DFT results

Crystal, Symmetry, Method, Result
Cu2GaBSe4, I-4, r2SCAN, electric field gradient (EFG) Vzz at gallium nuclei -1.14 ×10²¹ V/m²; Ga quadrupolar asymmetry parameter ηQ 0.00; Ga NQCC (absolute value) 4.72 MHz; highest nuclear quadrupole resonance frequency of gallium 2.36 MHz; electric field gradient (EFG) Vzz at boron nuclei 0.00 ×10²¹ V/m²; electric field gradient (EFG) Vzz at selenium nuclei -20.6 ×10²¹ V/m²
UBr4F, I4/m, r2SCAN+rVV10, mean Bader charge on uranium atoms 2.45 e; mean Bader charge on bromine atoms -0.43 e; mean Bader charge on fluorine atoms -0.72 e
Cu3Sn4O12, Im-3, r2SCAN, magnetic moment per atom 0.05 μ_B/atom
TaZr2C3, I4/mmm, r2SCAN, real part ε1 of the complex permittivity for 633 nm light 7.2; ε2 at 633 nm 7.9
Mg2Ru5AlB2, P4/mbm, r2SCAN, dNN(Ru–B) 2.16 Å; dNN(Ru–Al) 2.56 Å; dNN(Mg–B) 2.62 Å
HfLi2Rb2Te4, C222, r2SCAN+rVV10, CBM effective mass 1.10 mₑ
InPt5Sb, P4/mmm, r2SCAN, volume 17.5 Å³ per atom
Sn4Pt4Ba, P4_2/n, r2SCAN, density of states at the Fermi energy 0.32 per eV per atom
WTaO6, Fm-3m, r2SCAN, plasma energy 2.28 eV; √⟨v_F²⟩ 3.01 ×10⁵ m/s; ρλ 29.0 ×10⁻¹⁶ Ω m²; current spin polarisation P -100 %
huntite-type YSc3B4O12, -, HSE06, computed direct gap Eg^dir 6.77 eV; computed Eg (with SOC) 6.57 eV
Cr2PrCsO8, P-3m1, r2SCAN, CBM effective mass 2.00 mₑ
Pd2CaP2, I4/mmm, r2SCAN, electric field gradient (EFG) Vzz at calcium nuclei -0.58 ×10²¹ V/m²; Ca quadrupolar asymmetry parameter ηQ 0.00; Ca NQCC (absolute value) 0.570 MHz; highest nuclear quadrupole resonance frequency of calcium 0.122 MHz; electric field gradient (EFG) Vzz at phosphorus nuclei 4.16 ×10²¹ V/m²; P quadrupolar asymmetry parameter ηQ 0.00
Sn4Ir2Ba3, C2/m, r2SCAN, mean imaginary part of the interband dielectric function from 800 to 2500 nm 20
Hg2MgTe3, Cmc2_1, r2SCAN + spin-orbit coupling, spin splitting of the valence band 0.00 meV; energy separation of the spin-split conduction bands 0.00 meV; linear spin-splitting coefficient of the conduction band 0.28 eV Å
DyH2Br, R-3m, r2SCAN+rVV10, CBM effective mass 0.80 mₑ
PtSrF6, P-31c, r2SCAN, 11 component of the elastic stiffness tensor in Voigt notation 23.8 GPa; 12 component of the elastic stiffness tensor in Voigt notation 11.3 GPa; 13 component of the elastic stiffness tensor in Voigt notation 15.1 GPa; 33 component of the elastic stiffness tensor in Voigt notation 39.6 GPa; 44 component of the elastic stiffness tensor in Voigt notation 13.1 GPa; 15 component of the elastic stiffness tensor in Voigt notation -8.2 GPa